| Formula | Space group | System | Method | Electron-phonon interaction constant lambda | Electron mean free path (EMFP) at 300 K [nm] |
|---|---|---|---|---|---|
| cubic Rh2ZnAl | Fm-3m, no. 225 | - | PBEsol | 0.101 | 36.31 |
| monoclinic Hf2TiVN2 | Pm, no. 6 | - | r2SCAN | 0.345 | 4.506 |
| CaF2-type CoSi2 | - | - | PBEsol | 0.380 | 10.81 |
| orthorhombic MgAl | Cmcm, no. 63 | - | PBEsol | 0.427 | 15.33 |
| cubic SrMg5 | F-43m, no. 216 | - | r2SCAN | 0.344 | 10.70 |
| trigonal PtNiCuAl3 | P3m1, no. 156 | +2.4% uniaxial strain along [1-100] | PBEsol | 0.357 | 14.52 |
| orthorhombic NbMo | Cmm2, no. 35 | - | r2SCAN | 0.369 | 10.97 |
| orthorhombic MoIr | Amm2, no. 38 | - | r2SCAN | 0.680 | 4.235 |
| orthorhombic WTi3N4 | Cmm2, no. 35 | on the lattice of WMo3N4 | PBEsol | 0.478 | 3.064 |
| orthorhombic TaW4Ti | Cmm2, no. 35 | - | r2SCAN | 1.115 | 5.805 |
| cubic PtNi3Al4 | Im-3m, no. 229 | - | r2SCAN | 0.387 | 12.54 |
| cubic HfPdCuIn | F-43m, no. 216 | - | r2SCAN | 0.344 | 6.967 |